DFT results

compound  system  theory  density of states within about 0.2 eV of the Fermi level [states/eV per atom]
Ru4CuAl5  (110) surface slab, thickness ≈ 9 Å, indexed as {310} in the underlying cubic cell, Pt substituted for the outermost Ru  GGA-PBEsol  0.463